Task: estimate the DFT (PBEsol) result for the (100) surface of Ba-Al compound BaAl4 [I4/mmm, No. 139].
Answer: work function 3.48 eV

Task: estimate the r²SCAN+rVV10 result for the (10-13) surface of thallium metal (Tl) [P6_3/mmc, No. 194].
Answer: work function 3.69 eV
In the lab, Tl (P63/mmc) shows a work function of 3.9 eV (clean surface in vacuum).

Task: estimate the r²SCAN+rVV10 result for the (211) surface of D03 TaW3.
Answer: work function 4.28 eV

Task: estimate the r2SCAN meta-GGA result for the (101) surface of Nb-Tc compound Nb3Tc [P4/mmm, No. 123].
Answer: work function 3.74 eV

Q: What does r2SCAN meta-GGA give for the (01-15) surface of ordered Zr0.75Ti0.25N [R-3m, No. 166]?
A: The work function is 2.72 eV.

Task: estimate the r2SCAN meta-GGA result for the (150) surface of Hf-Cu-Ga compound Hf2Cu2Ga3 [Cmcm, No. 63].
Answer: work function 4.40 eV

Q: What does DFT (PBEsol) give for the (213) surface of PbSe2 [I4/mcm]?
A: The work function is 4.85 eV.

Q: What does r2SCAN meta-GGA give for the (0001) surface of Ti-Nb-Mo compound Ti2Nb3Mo4 [P-3m1, No. 164]?
A: The work function is 3.77 eV.

Task: estimate the r2SCAN meta-GGA result for the (01-12) surface of iron aluminum carbide (Fe3AlC) [R-3m, No. 166].
Answer: work function 4.36 eV

Task: estimate the r²SCAN+rVV10 result for the (20-21) surface of Ca-Ga compound CaGa5 [P6/mmm, No. 191].
Answer: work function 3.81 eV

Task: estimate the r2SCAN meta-GGA result for the (201) surface of hafnium silicide (Hf3Si) [P4_2/n, No. 86].
Answer: work function 3.65 eV

Task: estimate the r2SCAN meta-GGA result for the (301) surface of Nb-Rh compound Nb8Rh [I4/mmm, No. 139].
Answer: work function 4.43 eV